| Compound | Symmetry | System | Functional | Result |
|---|---|---|---|---|
| In3Al2GaSe6 | - | sheet | PBE | lattice constant a 6.806 Å; mean distance to the nearest neighbour 2.573 Å; height between the outermost atoms 5.145 Å; shortest distance from Se to its first shell of neighbours 2.498 Å; longest distance from Se to its first shell of neighbours 2.657 Å |
| YGaN2 | P-4m2 | - | PBE | lattice constant a 3.500 Å; lattice constant c 4.882 Å; density 5.182 g/cm³; mean distance to the nearest neighbour 2.091 Å; shortest distance from Ga to its first shell of neighbours 2.044 Å; longest distance from Ga to its first shell of neighbours 2.044 Å |
| CrMn4Co10Ga5 | R-3m | - | PBE | lattice constant a 4.043 Å; lattice constant c 49.52 Å |
| In2PAs | Cm | - | PBE | lattice constant a 14.24 Å; lattice constant b 4.295 Å; lattice constant c 7.440 Å; density 4.974 g/cm³; mean distance to the nearest neighbour 2.607 Å; β of the conventional cell 100.1 ° |